Computed values

Formula & Symmetry & Case & Theory & Result \\
\hline
AlAs & F-43m & recoiling Al atom, bonded to 4 As, 144-atom cell at 0 K, kicked about 3° off [-1-1-1], 68° from pointing at a bonded neighbour, on a line that passes 2.1 Å from the As atom 4.2 Å ahead, one trajectory after a recoil of 9.09 eV & r2SCAN molecular dynamics & distance of the struck atom from its site (at 405.35 fs) 4.71 Å \\
MoS2 & - & recoiling S atom, 2H polytype, bonded to 3 Mo, 150-atom cell at 0 K, at r2SCAN+rVV10's lattice, kicked along [-0.18 -0.82 1 0.12], 50° from pointing at a bonded neighbour, on a line that passes 0.8 Å from the Mo atom 3.9 Å ahead, one trajectory after a recoil of 24.8 eV & r2SCAN molecular dynamics & distance of the struck atom from its site (at 38.94 fs) 2.88 Å; distance of the struck atom from its site (at 59.2 fs) 3.42 Å; distance of the struck atom from its site (at 89.38 fs) 3.80 Å; distance of the struck atom from its site (at 132.53 fs) 3.86 Å; distance of the struck atom from its site (at 197.31 fs) 4.24 Å; distance of the struck atom from its site (at 299.04 fs) 5.22 Å \\
AlF3 & - & recoiling F atom, α-AlF3 structure, bonded to 2 Al, 176-atom cell at 0 K, kicked along [-0.58 -0.37 0.94 1], 82° from pointing at a bonded neighbour, on a line that passes 0.9 Å from the F atom 2.8 Å ahead, one trajectory after a recoil of 18.8 eV & r2SCAN molecular dynamics & distance of the struck atom from its site (at 340.91 fs) 2.96 Å \\